LAK on r²SCAN geometries predicts that a Ga atom (bonded to 5 O; to 4 O without the defect; 3.68 Å from the defect) at an O vacancy (charge +2; the missing O was bonded to 2 Ga and 1 Zn; nearest metals Ga at 1.9 Å, Ga at 2.1 Å, Zn at 2.5 Å, Ga at 3.4 Å and Ga at 3.5 Å) in amorphous ternary oxide containing gallium and zinc in a mole ratio of 2 to 1 (remark: such values missed their lab check; a learned potential made the glass; the sign means little, as η is near 1) has a C_Q(⁷¹Ga) of 17.2 MHz.

HSE06 on r²SCAN geometries gives a Ga atom (bonded to 4 O; 3.10 Å from the defect) at an O vacancy holding one H (charge -1; as H on metal; the missing O was bonded to 3 Ga; nearest metals Ga at 1.8 Å, Ga at 1.8 Å, Ga at 1.9 Å, Zn at 3.6 Å and Ga at 3.6 Å) in amorphous ternary oxide containing gallium and zinc in a mole ratio of 5 to 1 (remark: such values missed their lab check; a learned potential made the glass; metals trap two of the electrons) a C_Q(⁷¹Ga) of -10.9 MHz.